{"formula": "CoPdIn2", "sg": "#123", "xc": "r2SCAN", "Co 3d orbital occupancy per atom": 7.9, "mean energy of the filled cobalt 3d states measured from the Fermi level [eV]": -1.94, "Pd 4d orbital occupancy per atom": 9.4, "mean energy of the filled palladium 4d states measured from the Fermi level [eV]": -3.42, "In 5s orbital occupancy per atom": 1.0, "mean energy of the filled indium 5s states measured from the Fermi level [eV]": -6.78}
{"formula": "C18H18CoN4O6", "sg": "#2", "xc": "r2SCAN+rVV10", "N 2p orbital occupancy per atom": 3.6, "N 2p-band center vs. VBM (occupied states) [eV]": -6.30, "H 1s orbital occupancy per atom": 0.6, "H 1s-band center vs. VBM (occupied states) [eV]": -7.32, "Co 3d orbital occupancy per atom": 7.2, "Co 3d-band center vs. VBM (occupied states) [eV]": -1.81}
{"formula": "Y4Pd12Ga", "sg": "#229", "xc": "r2SCAN", "Ga 4p orbital occupancy per atom": 2.2, "mean energy of the filled gallium 4p states measured from the Fermi level [eV]": -3.71}
{"formula": "BaPdPtAl", "sg": "#160", "xc": "r2SCAN", "Al 3p orbital occupancy per atom": 2.2, "mean energy of the filled aluminum 3p states measured from the Fermi level [eV]": -3.15}
{"formula": "CaRhF5", "sg": "C2/c", "xc": "r2SCAN", "Rh 4d orbital occupancy per atom": 7.0, "Rh 4d-band center vs. VBM (occupied states) [eV]": -2.09, "F 2p orbital occupancy per atom": 5.6, "F 2p-band center vs. VBM (occupied states) [eV]": -4.40}
{"formula": "CaFeAuP", "sg": "#129", "xc": "r2SCAN", "Fe 3d orbital occupancy per atom": 6.9, "mean energy of the filled iron 3d states measured from the Fermi level [eV]": -2.94, "Au 5d orbital occupancy per atom": 9.8, "mean energy of the filled gold 5d states measured from the Fermi level [eV]": -4.74, "P 3p orbital occupancy per atom": 4.3, "mean energy of the filled phosphorus 3p states measured from the Fermi level [eV]": -4.15}
{"formula": "MgPdP", "sg": "#189", "xc": "r2SCAN", "Pd 4d orbital occupancy per atom": 9.3, "mean energy of the filled palladium 4d states measured from the Fermi level [eV]": -3.76, "P 3p orbital occupancy per atom": 4.3, "mean energy of the filled phosphorus 3p states measured from the Fermi level [eV]": -3.99}
{"formula": "BaPd2Ge", "sg": "Pmmn", "xc": "r2SCAN", "Ba 5p orbital occupancy per atom": 6.0, "mean energy of the filled barium 5p states measured from the Fermi level [eV]": -14.12, "Pd 4d orbital occupancy per atom": 9.4, "mean energy of the filled palladium 4d states measured from the Fermi level [eV]": -3.32, "Ge 4s orbital occupancy per atom": 1.5, "mean energy of the filled germanium 4s states measured from the Fermi level [eV]": -8.99}
{"formula": "Ba2MgAu2", "sg": "#72", "xc": "r2SCAN", "Ba 5p orbital occupancy per atom": 6.0, "mean energy of the filled barium 5p states measured from the Fermi level [eV]": -14.35, "Au 5d orbital occupancy per atom": 9.9, "mean energy of the filled gold 5d states measured from the Fermi level [eV]": -4.80}
{"formula": "C6H7Br4NTi", "sg": "#14", "xc": "r2SCAN+rVV10", "N 2p orbital occupancy per atom": 3.6, "N 2p-band center vs. VBM (occupied states) [eV]": -4.76, "H 1s orbital occupancy per atom": 0.7, "H 1s-band center vs. VBM (occupied states) [eV]": -5.06, "Ti 3d orbital occupancy per atom": 2.3, "Ti 3d-band center vs. VBM (occupied states) [eV]": -2.12}
{"formula": "MgCuSn2P4", "sg": "#82", "xc": "r2SCAN", "Cu 3d orbital occupancy per atom": 9.6, "mean energy of the filled copper 3d states measured from the Fermi level [eV]": -2.72, "Sn 5s orbital occupancy per atom": 1.3, "mean energy of the filled tin 5s states measured from the Fermi level [eV]": -7.98, "Sn 5p orbital occupancy per atom": 2.2, "P 3p orbital occupancy per atom": 4.0}
{"formula": "Ti4Zn3Al", "sg": "#47", "xc": "r2SCAN", "Ti 3d orbital occupancy per atom": 3.1, "mean energy of the filled titanium 3d states measured from the Fermi level [eV]": -1.55, "Zn 3d orbital occupancy per atom": 9.9, "mean energy of the filled zinc 3d states measured from the Fermi level [eV]": -7.27, "Al 3p orbital occupancy per atom": 2.9, "mean energy of the filled aluminum 3p states measured from the Fermi level [eV]": -2.88}